Computed values

Experiment gives TiO2 (rutile, P42/mnm) a mean surface energy of 2.2 J/m² (anhydrous surface). According to PET-MAD-S 1.6+D3(BJ) (machine-learned potential), bronze-phase titanium dioxide(001) (6.3 Å film) has a surface formation energy of 0.7 J/m^2.

According to PET-OMAD-S (machine-learned potential), Mo₅Nb(010) (Cmmm, orthorhombic) (4.5 Å film) has a surface formation energy of 2.7 J/m^2.

At the MACE-MPA-0 (machine-learned potential) level, Co₂Ge₂Y(100) (I4/mmm, tetragonal) (7.8 Å film) shows a surface formation energy of 1.7 J/m^2.

According to DFT-PBE, aluminium phosphate(001) (P2₁, monoclinic) (4.5 Å film) has a surface formation energy of 0.4 J/m^2.

At the PET-OMat-S (machine-learned potential) level, niobium phosphide(110) (I4₁md, tetragonal) (10.6 Å film) shows a surface formation energy of 2.1 J/m^2.

At the DFT-PBE level, CsRb(110) (Pm3̄m, cubic) (12.2 Å film) shows a surface formation energy of 0.1 J/m^2.

According to DFT-PBEsol, the (11-20) surface of ThHg2 (P63/mmc) (7.2 Å film) has a surface formation energy of 1.2 J/m^2.

At the DFT-PBEsol level, alpha-silver aluminate(112̄0) (5.8 Å film) (remark: doubtful: it includes the strain energy of another functional's geometry) shows a surface formation energy of 1.3 J/m^2.

According to DFT-PBEsol, Al₂Pd(111) (Fm3̄m, cubic) (6.9 Å film) (remark: doubtful: it includes the strain energy of another functional's geometry) has a surface formation energy of 1.3 J/m^2.

At the PET-OMat-S (machine-learned potential) level, NiPdSi₂(010) (Pmc2₁, orthorhombic) (17.5 Å film) shows a surface formation energy of 1.5 J/m^2.

According to rVV10, α-molybdenum disilicide(001) (3.9 Å film) (remark: doubtful: it includes the strain energy of another functional's geometry) has a surface formation energy of 2.3 J/m^2.

According to optB88-vdW, CoGeNiSi(001) (P2₁/m, monoclinic) (17.8 Å film) (remark: doubtful: it includes the strain energy of another functional's geometry) has a surface formation energy of 1.8 J/m^2.

At the DFT-r2SCAN level, the (110) surface of YScN2 (P4/mmm) (9.4 Å film) (remark: doubtful: it includes the strain energy of another functional's geometry) shows a surface formation energy of 1.0 J/m^2.

According to DFT-PBEsol, vacancy-ordered double perovskite cesium tellurium chloride(111) (18.7 Å film) (remark: doubtful: it includes the strain energy of another functional's geometry) has a surface formation energy of 0.1 J/m^2.

According to DFT-r2SCAN, the (100) surface of KLaHf2O6 (Imm2) (5.9 Å film) (remark: doubtful: it includes the strain energy of another functional's geometry) has a surface formation energy of 1.1 J/m^2.

At the PET-OMat-S (machine-learned potential) level, GaP₂Sb(010) (Ima2, orthorhombic) (9.6 Å film) shows a surface formation energy of 0.3 J/m^2.

As measured, Mg (P63/mmc) has a mean surface energy of 0.79 J/m². According to DFT-PBE, the (0001) surface of Mg (R-3m) (20.8 Å film) (remark: doubtful: it includes the strain energy of another functional's geometry) has a surface formation energy of 0.5 J/m^2.

At the DFT-PBE level, LiNbO3-type lithium osmate(112̄0) (7.6 Å film) (remark: doubtful: it includes the strain energy of another functional's geometry) shows a surface formation energy of 1.2 J/m^2.

According to MACE-MPA-0 (machine-learned potential), Au₄Cr(110) (I4/m, tetragonal) (9.2 Å film) has a surface formation energy of 1.0 J/m^2.

When SiO2 (amorphous) is measured, the mean surface energy is 0.26 J/m² (296 K, total surface energy, anhydrous, heat of solution). According to DFT-r2SCAN, the (110) surface plane of orthorhombic tridymite (silica) (C222₁, orthorhombic) (4.4 Å film) has a surface formation energy of 0.6 J/m^2.

According to AM05, CoCu(112̄0) (R3̄m, rhombohedral) (8.6 Å film) (remark: doubtful: it includes the strain energy of another functional's geometry) has a surface formation energy of 2.7 J/m^2.

According to DFT-PBE, MoW₅(010) (Cmmm, orthorhombic) (6.8 Å film) has a surface formation energy of 3.3 J/m^2.

At the SevenNet-l3i5 (machine-learned potential) level, titanium monoboride(001) (Pnma, orthorhombic) (9.1 Å film) shows a surface formation energy of 2.9 J/m^2.

At the PET-OMAD-S (machine-learned potential) level, zirconium titanate(100) (C2/m, monoclinic) (10.1 Å film) shows a surface formation energy of 1.2 J/m^2.